Q: What does PBEsol+DMFT give for cubic Ni₈N in Fm-3m, cubic (+1.5% axial strain in the [001] direction)?
A: The largest lasting moment of a d shell in the paramagnet is 0.566 μB, the largest instantaneous moment of a d shell is 1.060 μB and the mass enhancement of the quasiparticles is 2.415.

Q: What does PBEsol+DMFT give for orthorhombic Cu₄PbCaO₆ in Pmm2, orthorhombic?
A: The largest lasting moment of a d shell in the paramagnet is 0.816 μB and the largest instantaneous moment of a d shell is 0.934 μB.

Q: What does PBEsol+DMFT give for CoNi2 in C2/m (-3% uniaxial strain along [010])?
A: The largest lasting moment of a d shell in the paramagnet is 1.033 μB, the largest instantaneous moment of a d shell is 1.676 μB and the mass enhancement of the quasiparticles is 2.394.

Q: What does PBEsol+DMFT give for orthorhombic Cr₂VTiN₄ in Pmm2, orthorhombic (at 4.5 gigapascals)?
A: The largest lasting moment of a d shell in the paramagnet is 2.260 μB and the largest instantaneous moment of a d shell is 2.661 μB.

Q: What does PBEsol+DMFT give for tetragonal H₄Pb₂CuO₄Br₂ in P4mm, tetragonal?
A: The largest lasting moment of a d shell in the paramagnet is 0.867 μB and the largest instantaneous moment of a d shell is 0.941 μB.

Q: What does PBEsol+DMFT give for K2NiH4 in I4/mmm?
A: The largest lasting moment of a d shell in the paramagnet is 0.011 μB and the largest instantaneous moment of a d shell is 0.864 μB.

Q: What does PBEsol+DMFT give for triclinic copper metavanadate in P-1, triclinic (+2% axial strain along [001] at fixed cross-section)?
A: The largest lasting moment of a d shell in the paramagnet is 0.813 μB and the largest instantaneous moment of a d shell is 0.937 μB.

Task: estimate the PBEsol+DMFT result for PdNi2InSb in P3m1.
Answer: largest lasting moment of a d shell in the paramagnet 0.094 μB, largest instantaneous moment of a d shell 0.982 μB and mass enhancement of the quasiparticles 1.282

Task: estimate the PBEsol+DMFT result for MgCdMn4S2Se4 in P1 (remark: not the ground state).
Answer: largest lasting moment of a d shell in the paramagnet 4.789 μB and largest instantaneous moment of a d shell 4.811 μB

Q: What does PBEsol+DMFT give for hexagonal RuPbO₃ in P6₃/mmc, hexagonal?
A: The largest lasting moment of a d shell in the paramagnet is 1.303 μB, the largest instantaneous moment of a d shell is 2.021 μB and the mass enhancement of the quasiparticles is 2.008.

Task: estimate the PBEsol+DMFT result for monoclinic MoRe₄Ta₂ in C2/m, monoclinic.
Answer: largest lasting moment of a d shell in the paramagnet 0.027 μB, largest instantaneous moment of a d shell 1.719 μB and mass enhancement of the quasiparticles 1.016

Task: estimate the PBEsol+DMFT result for trigonal MnCo in P3m1, trigonal (under biaxial strain of +2.4% in the (10-10) plane, other dimensions fixed).
Answer: largest lasting moment of a d shell in the paramagnet 0.709 μB, largest instantaneous moment of a d shell 2.195 μB and mass enhancement of the quasiparticles 1.825

Q: What does PBEsol+DMFT give for cubic Al₃Co₈Fe₄Si in Pm-3m, cubic?
A: The largest lasting moment of a d shell in the paramagnet is 2.569 μB and the largest instantaneous moment of a d shell is 2.777 μB.

Q: What does PBEsol+DMFT give for AgKMnTe2 in I-4m2?
A: The largest lasting moment of a d shell in the paramagnet is 4.754 μB and the largest instantaneous moment of a d shell is 4.781 μB.

Q: What does PBEsol+DMFT give for monoclinic PdFeSe₄ in P2₁/c, monoclinic?
A: The largest lasting moment of a d shell in the paramagnet is 0.327 μB, the largest instantaneous moment of a d shell is 1.674 μB and the mass enhancement of the quasiparticles is 1.260.

Task: estimate the PBEsol+DMFT result for BaSrRhGe in R3m.
Answer: largest lasting moment of a d shell in the paramagnet 0.080 μB, largest instantaneous moment of a d shell 1.076 μB and mass enhancement of the quasiparticles 1.045

Task: estimate the PBEsol+DMFT result for trigonal Co₂Cr₄CAs in P-3m1, trigonal (with the lattice vectors of Cr₄Zn₂CAs).
Answer: largest lasting moment of a d shell in the paramagnet 1.742 μB, largest instantaneous moment of a d shell 2.721 μB and mass enhancement of the quasiparticles 2.234

Task: estimate the PBEsol+DMFT result for tetragonal PtNi₃Ba₂P₈ in P-4m2, tetragonal.
Answer: largest lasting moment of a d shell in the paramagnet 0.057 μB, largest instantaneous moment of a d shell 0.976 μB and mass enhancement of the quasiparticles 1.120

Task: estimate the PBEsol+DMFT result for hexagonal Fe₅Sc in P6/mmm, hexagonal (shear strain of +4.5% between the [1-100] and [11-20] directions).
Answer: largest lasting moment of a d shell in the paramagnet 1.571 μB, largest instantaneous moment of a d shell 2.272 μB and mass enhancement of the quasiparticles 3.600

Q: What does PBEsol+DMFT give for trigonal FeLiNa₂H₆ in P-3m1, trigonal?
A: The largest lasting moment of a d shell in the paramagnet is 1.122 μB and the largest instantaneous moment of a d shell is 1.611 μB.

Task: estimate the PBEsol+DMFT result for CrGa2Bi2 in Ibam.
Answer: largest lasting moment of a d shell in the paramagnet 2.279 μB and largest instantaneous moment of a d shell 2.875 μB

Q: What does PBEsol+DMFT give for TiRuO3 in R3c?
A: The largest lasting moment of a d shell in the paramagnet is 0.013 μB and the largest instantaneous moment of a d shell is 1.149 μB.

Q: What does PBEsol+DMFT give for monoclinic Al₂NiCo₃ in Cm, monoclinic (-1.6% isotropic strain within the (100) plane)?
A: The largest lasting moment of a d shell in the paramagnet is 0.528 μB, the largest instantaneous moment of a d shell is 1.506 μB and the mass enhancement of the quasiparticles is 1.811.

Q: What does PBEsol+DMFT give for Co2B in I4/mcm (+2.4% biaxial strain in the (001) plane, other dimensions held)?
A: The largest lasting moment of a d shell in the paramagnet is 0.471 μB, the largest instantaneous moment of a d shell is 1.505 μB and the mass enhancement of the quasiparticles is 1.815.